HSE12s predicts that the (110) facet of HfY$_4$N$_5$ (I4/m) (21.3 Å film) has a work function φ of 1.92 eV. HISS predicts that the (11-20) surface of Mg2NiSi (P63/mmc) (4.1 Å film) (remark: doubtful) has a work function φ of 3.77 eV. vdW-DF-cx gives a (100)-oriented slab of Nb$_2$HfSi$_2$ (about 10 Å thick (on the ordered crystal's own axes)) a work function φ of 3.88 eV. HSE06 predicts that the (11$\bar{2}$0) facet of ZnNiBe$_6$ (R$\bar{3}$m) (7.3 Å film) has a work function φ of 5.03 eV.